Formula  Space group  System  Theory  Remark  Ionization energy [eV]
(112̄0)-oriented In₅N₃P₂ surface  R3m  3.7 Å film  DFT-LDA  -  5.60
Sc₂S₂BrI  Pmm2  two-dimensional structure, 2 layers  DFT-LDA  doubtful  6.19
(100)-oriented Cs₂SnBrI₃ surface  Immm  5.8 Å film  AM05  -  4.55
BSe (boron monoselenide)  P3̄m1  two-dimensional structure, 3 layers  HSEsol  -  5.76
CaPb₂O₂Cl₂  -  indium substituting for lead in a sheet, 1 in 10  GGA-PBEsol  doubtful  5.04
silver vanadium fluoride AgVF₆  C2/m  (100) surface, 7.8 Å film  HSE06 hybrid DFT  -  8.71
(110)-oriented Ga₂SiSe surface  I4̄2d  4.0 Å film  HISS  -  5.82
rubidium sodium oxide RbNaO  P4/nmm  (100) surface, 10.1 Å film  WC  -  2.45